DFT results

compound  symmetry  case  lab value  method  remark  result
NiPtFe2  Pmmm  -  -  EAM (force field)  -  volume 11.8 Å³ per atom
Hf2S2SeTe  P3m1  +2.4% biaxial strain in the (0001) plane, other dimensions held  -  rev-vdW-DF2  doubtful  density of states within about 0.2 eV of the Fermi level 0.272 states/eV per atom
Pd3Pt2Mn5  P2/m  -  -  SevenNet-0 (machine-learned potential)  -  energy of formation -0.26 eV per atom
Ni3Na2SbO8  R-3m  -  -  PBEsol  -  net moment 0.21 μB per atom
CdSiSe2  P-6m2  -  -  rev-vdW-DF2  doubtful  density of states within about 0.2 eV of the Fermi level 0.086 states/eV per atom
C  Fd-3m  +1% biaxial strain in the (110) plane  unstrained C (diamond, Fd-3m): smallest direct gap = 7.4 eV (single crystal, 300 K, type IIa, optical)  GW (G₀W₀@PBE)  -  theoretical smallest direct gap 7.036 eV
YNaOS  Pmm2  -  -  PBE  -  mean electron mass 0.46 electron masses
Pt3V2SSe9  P3m1  -  -  PBE+D3(BJ)  -  net moment 0.17 μB per atom